Calculated properties

Compound  Symmetry  Case  Method  Wire grid polarizer contrast ratio at 248 nm [dB]  Optical transmission through the wire-grid polarizer (WGP) at 248 nm [%]
chalcopyrite lithium gallium telluride  -  gap: HSE06, wavelength: 248, period: 100, width: 30, height: 120  Meep, on r2SCAN+rVV10 with the gap of HSE06  41.7  48
InNbO3  Fd-3m, #227  -  Meep, on r2SCAN  28.7  45
indium monoxide  I4/mmm, #139  gap: HSE06, wavelength: 248, period: 100, width: 30, height: 150  Meep, on r2SCAN with the gap of HSE06  31.7  45
CaBi4Nb2O11Te  Pmc21, #26  gap: HSE06, wavelength: 248, period: 100, width: 30, height: 150  Meep, on r2SCAN with the gap of HSE06  48.5  39
KBaPb2Hf2TiTaS12  Pm  -  Meep, on r2SCAN with the gap of HSE06  53.0  42
Bi2Ti2O7  Ima2  -  Meep, on r2SCAN with the gap of HSE06  38.4  35
RbPbTiTaS6  P21/m, #11  -  Meep, on r2SCAN with the gap of HSE06  34.9  44
platinum(II) sulfide  P42/mmc, #131  -  Meep, on r2SCAN with the gap of HSE06  35.4  44
6H-barium ruthenate  -  -  Meep, on r2SCAN  16.8  54
Ga13O6Se9  C2, #5  gap: HSE06, wavelength: 248, period: 100, width: 30, height: 150  Meep, on r2SCAN with the gap of HSE06  44.2  32
La2Bi12O14(TeO3)4TeSe2  Fmm2, #42  gap: own, wavelength: 248, period: 100, width: 30, height: 150  Meep, on r2SCAN+rVV10  37.5  43
WRe9Ru2Os3  P-62m, #189  -  Meep, on r2SCAN  33.8  57
Li4Zn2P2S  P-3m1  -  Meep, on r2SCAN+D4 with the gap of HSE06  49.4  26
BiAuO2  P212121, #19  -  Meep, on r2SCAN with the gap of HSE06  55.1  40
Cu5Co4AlO10  R-3m  -  Meep, on r2SCAN+U with the gap of HSE06  57.3  40
Li2Ba4SrGa2P4H2S2  Imm2, #44  -  Meep, on r2SCAN with the gap of HSE06  46.2  41
LaNiH4  Cmcm, #63  -  Meep, on r2SCAN  19.8  51
BaCa2SbN  P63/mmc, #194  -  Meep, on r2SCAN with the gap of HSE06  31.5  45
neptunium trioxide  R-3c, #167  -  Meep, on r2SCAN with the gap of HSE06  20.5  48
Ba2BiAlTe2Se3  Pnma, #62  -  Meep, on r2SCAN with the gap of HSE06  47.5  42
PtCdBi  F-43m, #216  -  Meep, on r2SCAN+rVV10  22.6  44
Hf2Al4C5  R-3m, #166  -  Meep, on r2SCAN+D4  40.6  37